Simulation summary

MACE-MPA-0 (machine-learned potential) gives TaNbO₅ in Pmm2, orthorhombic (under +1.2% shear between [100] and [010]) an energy relative to the unstrained cell of 0.161 meV/atom and a shear stress of 0.288 GPa.
r2SCAN gives CoPdSi₄ in R3̄m, rhombohedral (-3% strain along [0001], no Poisson relaxation) an energy relative to the unstrained cell of 9.523 meV/atom and a uniaxial stress, positive in tension of -7.291 GPa.
SevenNet-0 (machine-learned potential) predicts that NbVZn₆ in P4/mmm, tetragonal ((001)-plane biaxial strain: -1.5%) has an energy relative to the unstrained cell of 2.823 meV/atom and a mean in-plane stress, positive in tension of -2.099 GPa.
PBE gives MgCd3Zn2O6 in Cm (+0.8% biaxial strain in the (001) plane) an energy relative to the unstrained cell of 0.734 meV/atom and a mean in-plane stress, positive in tension of 1.070 GPa.
PBEsol predicts that In7AlAs8 in Pmm2 (+4.5% biaxial strain in the (001) plane) has an energy relative to the unstrained cell of 22.96 meV/atom and a mean in-plane stress, positive in tension of 2.909 GPa.
PBEsol predicts that ordered Hf₀.₅Zr₀.₅O₂ in P4̄m2, tetragonal (under +3% shear between [001] and [110]) has an energy relative to the unstrained cell of 0.925 meV/atom and a shear stress of 0.912 GPa.
MACE-MPA-0 (machine-learned potential) gives Zr4WC5 in R-3m (+3% uniaxial strain along [0001]) an energy relative to the unstrained cell of 14.93 meV/atom and a uniaxial stress, positive in tension of 12.24 GPa.
PBE gives ZnS in P3m1, trigonal (under +6.75% shear between [11̄00] and [112̄0]) an energy relative to the unstrained cell of 9.803 meV/atom and a shear stress of 2.302 GPa.